K4(H2P2O7)2·H2O (C2/c) by r2SCAN -> Bader partial charge averaged over K sites 0.90 e, Bader partial charge averaged over H sites 0.65 e, Bader partial charge averaged over P sites 3.85 e, Bader partial charge averaged over O sites -1.53 e
Rh6Zn5Sn (Cmmm) by r2SCAN -> average Bader volume of Rh 16.5 Å^3, average Bader volume of Zn 10.6 Å^3, average Bader volume of Sn 14.0 Å^3
AgGeBO4 (I-4) by r2SCAN -> elastic constant C11 200 GPa, elastic constant C12 81.1 GPa, elastic constant C13 102 GPa, elastic constant C33 162 GPa, elastic constant C44 34.9 GPa, elastic constant C66 49.5 GPa
InFrO2 (I-42d, tetragonal) by r2SCAN shifted to the HSE06 gap -> zero-frequency electronic refractive index 1.89, high-frequency dielectric constant 3.56, refractive index n (λ = 589 nm) 1.95, long-wavelength birefringence 0.036, optical anisotropy Δn (589 nm) 0.035, Abbe number 17